Simulation summary

Calculations on Ti2NbCo2Al3 in Pmm2 (-2.4% uniaxial deformation along [100]) with PBE yield a distance from niobium to the furthest atom in its first coordination sphere of 2.844 Å and a mean transverse strain ε_trans of 0.942 %.

Calculations on Li2TaNbO6 in C2 (+2% uniaxial deformation along [010]) with PBEsol yield a distance from niobium to the furthest atom in its first coordination sphere of 2.052 Å and a mean transverse strain ε_trans of -0.170 %.

Calculations on ScNbMo2Fe2 in Imm2 (-1% uniaxial deformation along [010]) with PBEsol yield a distance from niobium to the furthest atom in its first coordination sphere of 3.111 Å and a mean transverse strain ε_trans of 0.297 %.

With PBEsol, we obtain for NbMo in Cmmm (biaxial ε∥ = +3%, (100) plane) a distance from niobium to the furthest atom in its first coordination sphere of 2.815 Å and a perpendicular strain ε⊥ along the (100) normal of -2.199 %.

Calculations on NbMoPt2 in Pm (+2% biaxial strain in the (001) plane) with r²SCAN yield a distance from niobium to the furthest atom in its first coordination sphere of 2.936 Å and a perpendicular strain ε⊥ along the (001) normal of -1.930 %.

Calculations on NbW2Mo in Pmmm (biaxial ε∥ = -1%, (001) plane) with PBE yield a distance from niobium to the furthest atom in its first coordination sphere of 2.790 Å and a perpendicular strain ε⊥ along the (001) normal of 0.924 %.

With PBEsol, we obtain for NbW4 in Fmmm a distance from niobium to the furthest atom in its first coordination sphere of 2.798 Å.

With PBE+D3(BJ), we obtain for InNbP2I2 in P2/m (at a pressure of 1.5 GPa) a distance from niobium to the furthest atom in its first coordination sphere of 2.439 Å and a volume change of -3.907 %.

Calculations on Nb2AsP in Imm2 (biaxial ε∥ = +2%, (001) plane) with PBE yield a distance from niobium to the furthest atom in its first coordination sphere of 2.644 Å and a perpendicular strain ε⊥ along the (001) normal of -1.769 %.

Calculations on ZrNbRu2Si2 in Pm (+2% uniaxial strain along [100]) with PBE yield a distance from niobium to the furthest atom in its first coordination sphere of 3.526 Å and a mean transverse strain ε_trans of -0.686 %.

Calculations on ScTaNb2Mn2 in Imm2 (-3% biaxial strain in the (001) plane) with PBEsol yield a distance from niobium to the furthest atom in its first coordination sphere of 3.051 Å and a perpendicular strain ε⊥ along the (001) normal of 3.969 %.

With PBE, we obtain for HfZrNb2O8 in P2/m (-0.8% uniaxial strain along [001]) a distance from niobium to the furthest atom in its first coordination sphere of 2.187 Å and a mean transverse strain ε_trans of 0.320 %.

With PBEsol, we obtain for TaNbP2 in Pmm2 a distance from niobium to the furthest atom in its first coordination sphere of 2.522 Å.

Calculations on Nb8C3N5 in Pmmm (biaxial ε∥ = +0.5%, (001) plane) with PBE yield a distance from niobium to the furthest atom in its first coordination sphere of 2.279 Å and a perpendicular strain ε⊥ along the (001) normal of -0.558 %.

With PBEsol, we obtain for TaNb3Se6 in Pm (-1% biaxial strain in the (001) plane) a distance from niobium to the furthest atom in its first coordination sphere of 2.938 Å and a perpendicular strain ε⊥ along the (001) normal of 0.862 %.

Calculations on TaNb2Se6 in C2/m (biaxial ε∥ = +1.5%, (001) plane) with PBE+D3(BJ) yield a distance from niobium to the furthest atom in its first coordination sphere of 2.684 Å and a perpendicular strain ε⊥ along the (001) normal of -0.781 %.

Calculations on Ti5Nb2NiSi8 in Pm (biaxial ε∥ = +1%, (001) plane) with PBEsol yield a distance from niobium to the furthest atom in its first coordination sphere of 2.756 Å and a perpendicular strain ε⊥ along the (001) normal of -1.126 %.

Calculations on TiNbVN3 in Imm2 (+1.5% uniaxial deformation along [100]) with PBE yield a distance from niobium to the furthest atom in its first coordination sphere of 2.218 Å and a mean transverse strain ε_trans of -0.421 %.

With PBEsol, we obtain for NbPF in Cmmm (-3.6% uniaxial deformation along [010]) a distance from niobium to the furthest atom in its first coordination sphere of 2.166 Å and a mean transverse strain ε_trans of 0.846 %.

With PBE, we obtain for Ta2Nb2TiC5 in Cm (biaxial ε∥ = -1.2%, (010) plane) a distance from niobium to the furthest atom in its first coordination sphere of 2.259 Å and a perpendicular strain ε⊥ along the (010) normal of 0.701 %.

Calculations on Nb4AsP3 in Pmm2 (-1% biaxial strain in the (001) plane) with r²SCAN yield a distance from niobium to the furthest atom in its first coordination sphere of 2.613 Å and a perpendicular strain ε⊥ along the (001) normal of 0.927 %.

Calculations on TaNbAs2 in Imm2 (biaxial ε∥ = -0.5%, (001) plane) with r²SCAN yield a distance from niobium to the furthest atom in its first coordination sphere of 2.617 Å and a perpendicular strain ε⊥ along the (001) normal of 0.504 %.

Calculations on Ta2NbSi6 in C222 (biaxial ε∥ = +2%, (001) plane) with PBEsol yield a distance from niobium to the furthest atom in its first coordination sphere of 2.872 Å and a perpendicular strain ε⊥ along the (001) normal of -0.654 %.

Calculations on NbWMo2 in Pm (biaxial ε∥ = +3%, (001) plane) with PBE yield a distance from niobium to the furthest atom in its first coordination sphere of 2.873 Å and a perpendicular strain ε⊥ along the (001) normal of -2.524 %.

Calculations on ZrNbN2 in Imma (-0.5% uniaxial deformation along [100]) with r²SCAN yield a distance from niobium to the furthest atom in its first coordination sphere of 2.249 Å and a mean transverse strain ε_trans of 0.133 %.

With PBE, we obtain for Pb3HfNb2O9 in Cmmm a distance from niobium to the furthest atom in its first coordination sphere of 2.053 Å.

With PBEsol, we obtain for yttrium niobate in P21 (+0.75% uniaxial deformation along [001]) a distance from niobium to the furthest atom in its first coordination sphere of 2.181 Å and a mean transverse strain ε_trans of -0.147 %.

Calculations on niobium phosphide in Pnma (biaxial ε∥ = +3.6%, (100) plane) with PBEsol yield a distance from niobium to the furthest atom in its first coordination sphere of 2.739 Å and a perpendicular strain ε⊥ along the (100) normal of -2.923 %.

Calculations on AsNbO4 in Pna21 (+0.8% uniaxial deformation along [001]) with PBEsol yield a distance from niobium to the furthest atom in its first coordination sphere of 2.220 Å and a mean transverse strain ε_trans of -0.108 %.

With PBE, we obtain for Lu2TaNbO8 in P2 (biaxial ε∥ = +2.4%, (010) plane) a distance from niobium to the furthest atom in its first coordination sphere of 1.987 Å and a perpendicular strain ε⊥ along the (010) normal of -3.361 %.

With r²SCAN, we obtain for LaLuTaNbO8 in P2 (biaxial ε∥ = +1%, (010) plane) a distance from niobium to the furthest atom in its first coordination sphere of 1.970 Å and a perpendicular strain ε⊥ along the (010) normal of -1.110 %.

With PBEsol, we obtain for HfTiNb2N4 in Pmm2 (biaxial ε∥ = +0.75%, (001) plane) a distance from niobium to the furthest atom in its first coordination sphere of 2.256 Å and a perpendicular strain ε⊥ along the (001) normal of -0.564 %.